First-principles data

Ti on nitride planes Al·Al·Al·Al·Al·Al·Al·Al·Al on GaN at −2.4% strain, In in channel plane 4 was studied in PBE (remark: planes in order from the GaN), where its sheet density equals 26.8 10¹²/cm², its mean barrier height equals 1.70 eV, its least buckling of a nitride plane equals 0.61 Å, its depth of the electron gas equals 8.12 Å and its subband splitting equals 1.18 eV.

Hf on nitride planes Al·Al·Al·Al·Al·Al·Al·Al·Al·Al·Al on GaN at +0% strain, Al in channel plane 7 was studied in PBE (remark: planes in order from the GaN), where its sheet density equals 29.6 10¹²/cm², its mean barrier height equals 1.25 eV, its least buckling of a nitride plane equals 0.57 Å, its depth of the electron gas equals 11.8 Å and its subband splitting equals 0.221 eV.

TiC on ten monolayers of aluminum nitride on GaN strained by +0%, with indium in plane 2 of the channel was studied in LDA (remark: planes in order from the GaN), where its sheet density equals 13.5 10¹²/cm², its mean barrier height equals 2.24 eV, its least buckling of a nitride plane equals 0.55 Å, its depth of the electron gas equals 3.52 Å and its subband splitting equals 0.819 eV.

TaC on nitride planes Al·Al·Al·Al·Al·Al·Al·Al·Al·Al on GaN at +0% strain, In in channel plane 2 was studied in DFT (PBEsol) (remark: planes in order from the GaN), where its sheet density equals 14.8 10¹²/cm², its mean barrier height equals 2.01 eV, its least buckling of a nitride plane equals 0.57 Å, its depth of the electron gas equals 3.67 Å and its subband splitting equals 0.820 eV.

Zr on nitride planes Al·Al·Al·Al·Al·Al·Al·Ga·Ga·Ga on GaN at +0.5% strain, In in channel plane 4 was studied in LDA (remark: planes in order from the GaN), where its sheet density equals 30.1 10¹²/cm², its mean barrier height equals 1.40 eV, its least buckling of a nitride plane equals 0.54 Å, its depth of the electron gas equals 7.32 Å and its subband splitting equals 0.973 eV.

Within PBE, NbC on nitride planes Al·Al·Al·Al·Al·Al·Al·Al on GaN at −2.4% strain, In in channel plane 3 (remark: planes in order from the GaN) is found to have a sheet density of 11.7 10¹²/cm², a least buckling of a nitride plane of 0.62 Å, a depth of the electron gas of 6.03 Å and a subband splitting of 1.14 eV.

the +0.5%-strained AlN/GaN heterojunction with Sc on its 12 ML barrier and In incorporated in channel monolayer 3 was studied in PBE (remark: planes in order from the GaN), where its sheet density equals 42.7 10¹²/cm², its mean barrier height equals 1.24 eV, its least buckling of a nitride plane equals 0.56 Å, its depth of the electron gas equals 5.64 Å and its subband splitting equals 0.960 eV.

Within LDA, NbN on nitride planes Al·Al·Al·Al·Ga·Al·Ga·Al·Ga·Al on GaN at +0% strain, In in channel plane 2 (remark: planes in order from the GaN) is found to have a sheet density of 12.9 10¹²/cm², a least buckling of a nitride plane of 0.54 Å, a depth of the electron gas of 3.52 Å and a subband splitting of 0.816 eV.

Within PBE, HfN on nitride planes Al·Ga·Al·Ga·Al·Ga on GaN at +0% strain, In in channel plane 5 (remark: planes in order from the GaN) is found to have a sheet density of 16.8 10¹²/cm², a mean barrier height of 0.754 eV, a least buckling of a nitride plane of 0.58 Å, a depth of the electron gas of 9.83 Å and a subband splitting of 0.733 eV.

TiN-gated GaN with a 10-monolayer nitride barrier (layer sequence 8×Al, 2×Ga) and In in channel monolayer 2 at strain ε = −2.4% was studied in PBE (remark: planes in order from the GaN), where its sheet density equals 20.1 10¹²/cm², its least buckling of a nitride plane equals 0.61 Å, its depth of the electron gas equals 3.79 Å and its subband splitting equals 1.05 eV.